Calculated properties

[r2SCAN+rVV10] bare Al(111), etch step XeF2(g) → F (on 1 Al) + XeF (on 1 Al) (XeF2 breaking its Xe-F bond), 1.10 nm² cell: zero-point vibrational energy correction to the reaction energy, separated reactants to product = -0.01 eV